First-principles data

| compound | symmetry | case | method | remark | result | observed |
|---|---|---|---|---|---|---|
| tetragonal Ti3GeO8 | P-4m2, No. 115 | niobium on the titanium site (NbTi) (site 1 of 2), 1 out of 12 | r2SCAN+D3(BJ)-ATM | doubtful: the moment doesn't fit the electron count, so bands are partly filled on this k-mesh | net spin magnetisation per cell 0.555 μ_B; maximum local spin moment 0.059 μ_B | - |
| rhombohedral La2Zr3Zn2(11-20) | R3m, No. 160 | 7.6-Å-thick slab | r²SCAN | - | vacuum work function 3.31 eV | - |
| L21 NbRu2Al | - | gold on the niobium site (AuNb), 1 out of 8 | WC | - | DOS within ~0.4 eV of E_F 0.294 states/eV per atom | - |
| alpha-quartz silica | - | gold on the silicon site (AuSi), 16.7% Au doping | HSEsol | - | calculated largest gap near E_F 2.574 eV; calculated highest occupied to lowest unoccupied eigenvalue gap 1.259 eV; net spin magnetisation per cell 1 μ_B; maximum local spin moment 0.291 μ_B | undoped SiO2 (quartz, P3121): band gap 9.0 eV (approximate) |
| Bi2S2Se | - | free-standing 2D crystal | LDA | - | VBM depth below vacuum 6.47 eV | - |
| In6N2P3As | Cm | neutral In vacancy (site 2 of 4), 36-atom cell, from the pure elements | HSE06 | doubtful: it includes the strain energy of another functional's geometry | defect formation energy 2.85 eV | - |
| tetragonal InGa2Te4(101) | I-42m, No. 121 | 10.9-Å-thick slab | r2SCAN+SOC | doubtful: it includes the strain energy of another functional's geometry | surface energy per unit area 0.25 J m⁻² | - |
| tetragonal La2InSi2 | P4/mbm, No. 127 | neutral vacant silicon site (VSi), 30-site supercell, all Δμ = 0 relative to the elemental phases | rMS-RPBEl | doubtful: it includes the strain energy of another functional's geometry | defect formation energy 1.18 eV | - |